compound, symmetry, functional, result
monoclinic GaS₅Sc₆, C2/m, DFT (r2SCAN), stiffness coefficient c44 79.2 GPa; stiffness coefficient c55 79.2 GPa; stiffness coefficient c66 63.1 GPa; stiffness coefficient c15 -21.2 GPa; stiffness coefficient c25 21.6 GPa; stiffness coefficient c35 0.6 GPa
monoclinic Ni₂RhRu, Cm, DFT (r2SCAN), "resistivity × MFP, worst axis 18.9 ×10⁻¹⁶ Ω m²"
C3H12N12O2, P-1, hybrid DFT (HSE06), calculated lowest direct bandgap 4.49 eV; calculated E_g^SOC 4.45 eV
TlFe3(SO4)2(OH)6, R-3m, r2SCAN+U, elastic shear modulus 35.4 GPa; tensile modulus 86.0 GPa; Poisson coefficient 0.21; D_calc 4.00 g/cm³; bulk modulus (K) 44.7 GPa; A^U 0.83